DFT results

Task: estimate the r2SCAN result for bertrandite (Be4H2O9Si2) (remark: signs depend on the cell's orientation).
Answer: piezoelectric tensor component e15 0.02 C/m2, piezoelectric tensor component e24 0.09 C/m2, piezoelectric tensor component e31 0.21 C/m2, piezoelectric tensor component e32 0.33 C/m2 and piezoelectric tensor component e33 0.64 C/m2

Q: What does r2SCAN give for Be3Cd4O12Si3Te (#218) (remark: signs depend on the cell's orientation)?
A: The piezoelectric tensor component e14 is 0.20 C/m2.

Q: What does r2SCAN give for Li2Ga2GeS6 (Fdd2) (remark: signs depend on the cell's orientation)?
A: The piezoelectric tensor component e15 is 0.11 C/m2, the piezoelectric tensor component e24 is -0.25 C/m2, the piezoelectric tensor component e31 is 0.08 C/m2, the piezoelectric tensor component e32 is -0.07 C/m2 and the piezoelectric tensor component e33 is 0.06 C/m2.

Q: What does r2SCAN+U and HSE06 give for CaFeLaO6W (#1) (remark: signs depend on the cell's orientation)?
A: The piezoelectric tensor component e21 is 0.01 C/m2, the piezoelectric tensor component e22 is 0.02 C/m2, the piezoelectric tensor component e23 is -0.01 C/m2, the piezoelectric tensor component e24 is -0.07 C/m2, the piezoelectric tensor component e25 is -0.02 C/m2 and the piezoelectric tensor component e26 is -0.11 C/m2.

Q: What does r2SCAN give for DyNiSb (dysprosium nickel antimonide) (#216) (remark: signs depend on the cell's orientation)?
A: The piezoelectric tensor component e14 is 0.35 C/m2.

Q: What does r2SCAN+rVV10 and r2SCAN give for AgMg2AlTe4 (silver magnesium aluminum telluride) (#121) (remark: signs depend on the cell's orientation)?
A: The piezoelectric tensor component e14 is -0.14 C/m2 and the piezoelectric tensor component e36 is -0.08 C/m2.

Q: What does r2SCAN give for weberite-type O7TaY3 (#20) (remark: signs depend on the cell's orientation)?
A: The piezoelectric tensor component e14 is -0.12 C/m2, the piezoelectric tensor component e25 is 0.03 C/m2 and the piezoelectric tensor component e36 is -0.27 C/m2.

Task: estimate the r2SCAN+rVV10 and r2SCAN result for HK3OS4W (#31) (remark: signs depend on the cell's orientation).
Answer: piezoelectric tensor component e15 0.09 C/m2, piezoelectric tensor component e24 0.00 C/m2, piezoelectric tensor component e31 0.12 C/m2, piezoelectric tensor component e32 0.07 C/m2 and piezoelectric tensor component e33 0.02 C/m2

Q: What does r2SCAN give for LaSnF7 (lanthanum tin fluoride) (#4) (remark: signs depend on the cell's orientation)?
A: The piezoelectric tensor component e34 is 0.00 C/m2 and the piezoelectric tensor component e36 is -0.07 C/m2.

Task: estimate the r2SCAN result for MgHgS2 (Pmc21) (remark: signs depend on the cell's orientation).
Answer: piezoelectric tensor component e15 0.32 C/m2, piezoelectric tensor component e24 0.24 C/m2, piezoelectric tensor component e31 0.36 C/m2, piezoelectric tensor component e32 0.34 C/m2 and piezoelectric tensor component e33 -0.50 C/m2

Q: What does r2SCAN give for intermetallic Zr2FePtBi2 (#122) (remark: signs depend on the cell's orientation)?
A: The piezoelectric tensor component e14 is 0.77 C/m2 and the piezoelectric tensor component e36 is 1.41 C/m2.

Q: What does r2SCAN give for Li2MgSi (lithium magnesium silicide) (#215) (remark: signs depend on the cell's orientation)?
A: The piezoelectric tensor component e14 is -0.16 C/m2.